At the r2SCAN level, interstitial Cl diffusion in germanium (path: the lowest for long-range travel, charge +1) (remark: a rival form or path lies close; this method missed its lab check) shows a migration barrier at a hydrostatic volume change of -1.5% of 1.700 eV, a migration barrier at a hydrostatic volume change of +1.5% of 1.653 eV, a migration barrier at -2% biaxial strain in the (001) plane in the most favourable orientation of 1.614 eV, a migration barrier at +2% biaxial strain in the (001) plane in the most favourable orientation of 1.577 eV, a migration barrier at -1% strain under uniaxial stress along [110] in the most favourable orientation of 1.706 eV and a migration barrier at +1% strain under uniaxial stress along [110] in the most favourable orientation of 1.682 eV.
According to r2SCAN, interstitial H diffusion in monoclinic hafnium oxide in #14 (path: the lowest for long-range travel within one plane, charge +1) (remark: a rival form or path lies close; not checked against measurements) has a migration barrier at a hydrostatic volume change of -1.5% of 0.551 eV, a migration barrier at a hydrostatic volume change of +1.5% of 0.508 eV, a migration barrier at -2% biaxial strain in the (001) plane of 0.524 eV, a migration barrier at +2% biaxial strain in the (001) plane of 0.516 eV, a migration barrier at -1% strain under uniaxial stress along [100] of 0.524 eV and a migration barrier at +1% strain under uniaxial stress along [100] of 0.533 eV.
According to r2SCAN, C-vacancy-assisted migration of C-site N in 4H-silicon carbide (path: the lowest for long-range travel within one plane, charge -1) (remark: a rival form or path lies close; not checked against measurements) has a migration barrier at a hydrostatic volume change of -1.5% of 3.912 eV, a migration barrier at a hydrostatic volume change of +1.5% of 3.751 eV, a migration barrier at -2% biaxial strain in the (001) plane of 4.341 eV, a migration barrier at +2% biaxial strain in the (001) plane of 3.187 eV, a migration barrier at -1% strain under uniaxial stress along [100] in the most favourable orientation of 3.973 eV and a migration barrier at +1% strain under uniaxial stress along [100] in the most favourable orientation of 3.749 eV.
According to r2SCAN, C migration by the interstitial mechanism in cubic Y2O3 in Ia-3 (path: the lowest for long-range travel, charge +4) (remark: a rival form or path lies close; not checked against measurements) has a migration barrier at a hydrostatic volume change of -1.5% of 1.998 eV, a migration barrier at a hydrostatic volume change of +1.5% of 2.088 eV, a migration barrier at -2% biaxial strain in the (001) plane in the most favourable orientation of 1.884 eV, a migration barrier at +2% biaxial strain in the (001) plane in the most favourable orientation of 1.904 eV, a migration barrier at -1% strain under uniaxial stress along [110] in the most favourable orientation of 1.993 eV and a migration barrier at +1% strain under uniaxial stress along [110] in the most favourable orientation of 2.043 eV.
At the r2SCAN level, interstitial K diffusion in c-indium oxide (path: the lowest for long-range travel, charge +1) (remark: a rival form or path lies close; not checked against measurements) shows a migration barrier at a hydrostatic volume change of -1.5% of 1.895 eV, a migration barrier at a hydrostatic volume change of +1.5% of 1.792 eV, a migration barrier at -2% biaxial strain in the (001) plane in the most favourable orientation of 1.776 eV, a migration barrier at +2% biaxial strain in the (001) plane in the most favourable orientation of 1.511 eV, a migration barrier at -1% strain under uniaxial stress along [110] in the most favourable orientation of 1.862 eV and a migration barrier at +1% strain under uniaxial stress along [110] in the most favourable orientation of 1.866 eV.
According to PBEsol, Ir-vacancy-assisted migration of Ir-site Al in iridium (path: the lowest for long-range travel) (remark: a rival form or path lies close; this method missed its lab check) has a migration barrier at a hydrostatic volume change of -1.5% of 2.598 eV, a migration barrier at a hydrostatic volume change of +1.5% of 2.442 eV, a migration barrier at -2% biaxial strain in the (111) plane in the most favourable orientation of 2.577 eV, a migration barrier at +2% biaxial strain in the (111) plane in the most favourable orientation of 2.220 eV, a migration barrier at -1% strain under uniaxial stress along [100] in the most favourable orientation of 2.479 eV and a migration barrier at +1% strain under uniaxial stress along [100] in the most favourable orientation of 2.387 eV.
At the r2SCAN level, Ge migration by the interstitial mechanism in HfZrO4 in Pc (an ordered alloy, path: the lowest for long-range travel along one line, charge +4) (remark: a rival form or path lies close; not checked against measurements) shows a migration barrier at a hydrostatic volume change of -1.5% of 2.348 eV, a migration barrier at a hydrostatic volume change of +1.5% of 2.484 eV, a migration barrier at -2% biaxial strain in the (001) plane of 2.223 eV, a migration barrier at +2% biaxial strain in the (001) plane of 2.686 eV, a migration barrier at -1% strain under uniaxial stress along [100] of 2.369 eV and a migration barrier at +1% strain under uniaxial stress along [100] of 2.481 eV.
According to PBEsol, Mo-vacancy-assisted migration of Mo-site vanadium in molybdenum (path: the lowest for long-range travel) (remark: a rival form or path lies close; this method missed its lab check) has a migration barrier at a hydrostatic volume change of -1.5% of 1.423 eV, a migration barrier at a hydrostatic volume change of +1.5% of 1.372 eV, a migration barrier at -2% biaxial strain in the (110) plane in the most favourable orientation of 1.352 eV, a migration barrier at +2% biaxial strain in the (110) plane in the most favourable orientation of 1.280 eV, a migration barrier at -1% strain under uniaxial stress along [100] in the most favourable orientation of 1.401 eV and a migration barrier at +1% strain under uniaxial stress along [100] in the most favourable orientation of 1.384 eV.
At the r2SCAN level, interstitial Sn diffusion in gallium nitride (path: the lowest for long-range travel within one plane, charge +2) (remark: a rival form or path lies close; not checked against measurements) shows a migration barrier at a hydrostatic volume change of -1.5% of 1.269 eV, a migration barrier at a hydrostatic volume change of +1.5% of 1.282 eV, a migration barrier at -2% biaxial strain in the (001) plane of 1.563 eV, a migration barrier at +2% biaxial strain in the (001) plane of 1.101 eV, a migration barrier at -1% strain under uniaxial stress along [100] in the most favourable orientation of 1.294 eV and a migration barrier at +1% strain under uniaxial stress along [100] in the most favourable orientation of 1.215 eV.
According to PBEsol, Ge migration by the vacancy mechanism in Cu in Fm-3m (path: the lowest for long-range travel, on Cu's site, paired with a vacancy of Cu) (remark: a rival form or path lies close; this method missed its lab check) has a migration barrier at a hydrostatic volume change of -1.5% of 0.853 eV, a migration barrier at a hydrostatic volume change of +1.5% of 0.797 eV, a migration barrier at -2% biaxial strain in the (111) plane in the most favourable orientation of 0.852 eV, a migration barrier at +2% biaxial strain in the (111) plane in the most favourable orientation of 0.752 eV, a migration barrier at -1% strain under uniaxial stress along [100] in the most favourable orientation of 0.799 eV and a migration barrier at +1% strain under uniaxial stress along [100] in the most favourable orientation of 0.767 eV.
At the r2SCAN level, C-vacancy-assisted migration of C-site N in cubic diamond (carbon) (path: the lowest for long-range travel, charge 0) (remark: this method missed its lab check) shows a migration barrier at a hydrostatic volume change of -1.5% of 5.579 eV, a migration barrier at a hydrostatic volume change of +1.5% of 5.738 eV, a migration barrier at -2% biaxial strain in the (001) plane in the most favourable orientation of 5.503 eV, a migration barrier at +2% biaxial strain in the (001) plane in the most favourable orientation of 5.891 eV, a migration barrier at -1% strain under uniaxial stress along [110] in the most favourable orientation of 5.497 eV and a migration barrier at +1% strain under uniaxial stress along [110] in the most favourable orientation of 5.576 eV.
According to r2SCAN, Al-vacancy-assisted migration of Al-site Ga in theta-alumina (path: the lowest for long-range travel along one line, charge -3) (remark: a rival form or path lies close; not checked against measurements) has a migration barrier at a hydrostatic volume change of -1.5% of 2.524 eV, a migration barrier at a hydrostatic volume change of +1.5% of 2.559 eV, a migration barrier at -2% biaxial strain in the (001) plane of 2.598 eV, a migration barrier at +2% biaxial strain in the (001) plane of 2.416 eV, a migration barrier at -1% strain under uniaxial stress along [100] of 2.498 eV and a migration barrier at +1% strain under uniaxial stress along [100] of 2.580 eV.